Crystal & Space group & Case & Theory & Remark & Result \\
\hline
Fe2CoNi2 & R-3m & - & r²SCAN & - & mean atomic volume 11.1 Å³ per atom \\
Cs2K2Mg4Sb3As & I4mm & - & HSE & - & CBM effective mass 0.18 mₑ \\
Nb5B2P & Fmmm & phosphorus-site carbon (CP), 1 in every 4 substituted & r²SCAN & - & substitutional energy 3.32 eV \\
IrCoRhAl4 & Amm2 & - & DFT-LDA & - & DOS within ~0.4 eV of E_F 0.413 states/eV per atom; ΔE_mix vs. Cmmm IrRh2Al4 and Cmmm IrCo2Al4 6.094 meV atom⁻¹ \\
V2Cr3 & I4/mmm & vanadium-site tin (Sn(V)), 1 in every 10 substituted & r²SCAN & - & a 2.902 Å; cell length c 14.58 Å; mean dopant–neighbour distance over the 8 closest atoms 2.617 Å; relative change in mean atomic volume 2.510 % \\
NaTl3Cu4Te2O12 & C2/m & thallium-site zinc (ZnTl) (site 2 of 2), 1 in every 6 substituted & r²SCAN & not the ground state & total magnetic moment per cell 7 Bohr magnetons; maximum atom-resolved spin moment 0.631 Bohr magnetons \\
PdNi(001) surface & C2/m & t_film = 13.0 Å & GGA-PBEsol & - & surface energy γ 2.08 J m-2 \\
CuTa2O6 & P-1 & - & GGA-PBEsol & doubtful & maximum atom-resolved spin moment 0.603 Bohr magnetons \\
Ge6Si5C & Pm & germanium-site arsenic (AsGe) (site 2 of 6), 1 in every 12 substituted & HSE & - & substitutional energy 0.14 eV \\
FeCoSi(10-10) surface & P-62m & t_film = 15.2 Å & GGA-PBEsol & - & DOS within ~0.2 eV of E_F 1.045 states/eV per atom; spin polarization around the Fermi energy -64.01 %; maximum atom-resolved spin moment 2.368 Bohr magnetons \\
RuRh5Al6 & Immm & (001) surface, 18.9 Å film & optB88-vdW & - & electron work function 4.72 eV \\
LiBr & P4_2/mnm & bromine-site sulfur (SBr), 1 in every 16 substituted & HSE & doubtful: it includes the strain energy of another functional's geometry & substitutional energy 2.82 eV \\
V2MoTe6 & C2/m & 2D slab, 2 monolayers & r2SCAN+rVV10 & - & electron work function 4.80 eV \\
BaAs2O6 & C2/c & - & HISS & - & theoretical largest gap near E_F 6.379 eV; theoretical electronic gap between occupied and empty levels 6.379 eV \\
In2AlP3 & P3m1 & indium-site magnesium (MgIn) (site 3 of 4), 1 in every 16 substituted & HSE & - & theoretical largest gap near E_F 1.903 eV; theoretical electronic gap between occupied and empty levels 0.000 eV \\
Ni2Cu5 & Immm & - & GGA-PBEsol & - & a 2.496 Å; unit cell dimension b 3.528 Å; cell length c 17.46 Å; crystal density 9.399 g/cm3; nearest-neighbor distance averaged over all atoms 2.477 Å; average distance between Ni and its 12 nearest neighbours 2.491 Å \\
CuIn5Se8 & C2 & neutral vacant indium site (VIn) (site 2 of 4), 28-atom simulation cell, with respect to the elemental phases & MACE-MPA-0 (machine-learned potential) & - & formation energy E_f 3.18 eV \\
Hf2V2C3(001) surface & C2/m & t_film = 5.0 Å & HISS & - & electron work function 3.82 eV \\
TaMoN(11-20) surface & R3m & t_film = 7.4 Å & rev-vdW-DF2 & doubtful: it includes the strain energy of another functional's geometry & surface energy γ 3.01 J m-2 \\
VPdAu(110) surface & I4mm & t_film = 9.7 Å & DFT-LDA & doubtful: it includes the strain energy of another functional's geometry & surface energy γ 2.09 J m-2 \\
Cd7HgS7Se & Cm & cadmium-site gallium (GaCd) (site 4 of 5), 1 in every 14 substituted & r2SCAN+D3(BJ) & - & substitutional energy 0.91 eV \\
MgCu2Se2 & R-3m & - & PBEsol+D3 & - & mean atomic volume 17.5 Å³ per atom \\
δ-AuSn & - & tin-site silicon (SiSn), 12.5% Si doping & WC & - & DOS within ~0.4 eV of E_F 0.364 states/eV per atom \\
PbCd2Se3(010) surface & C2/c & t_film = 18.5 Å & GGA-PBEsol & - & theoretical VBM–CBM gap 0.28 eV \\
Cu2CrS4 & P-42m & sheet, 3 layers & DFT-LDA & - & IP 5.69 eV \\
MnAl & P4/mmm & (101) surface, 10.7 Å film & HSE & - & DOS within ~0.2 eV of E_F 0.390 states/eV per atom; spin polarization around the Fermi energy -16.43 %; maximum atom-resolved spin moment 3.888 Bohr magnetons \\
Ti2AgCu3(11-20) surface & P3m1 & t_film = 8.1 Å & HSE & - & DOS within ~0.2 eV of E_F 0.536 states/eV per atom \\
NbRhCo2 & P4/mmm & - & GGA-PBEsol & - & DOS within ~0.4 eV of E_F 0.945 states/eV per atom \\
V4GaC2 & Cmcm & Cd substituting for Ga, 1 in 6 & DFT-LDA & - & DOS within ~0.4 eV of E_F 0.658 states/eV per atom \\
Cu3SbS4 & Pmn2_1 & copper-site lead (PbCu) (site 1 of 2), 1 in every 12 substituted & r2SCAN+rVV10 & - & DOS within ~0.4 eV of E_F 0.350 states/eV per atom \\
BaMgAg & Pnma & - & rev-vdW-DF2 & - & theoretical VBM–CBM gap 0.00 eV \\
La2Au3 & I4/mmm & gold-site platinum (PtAu) (next to 6 Au and 8 La), 1 in every 15 substituted & r²SCAN & - & DOS within ~0.4 eV of E_F 0.576 states/eV per atom \\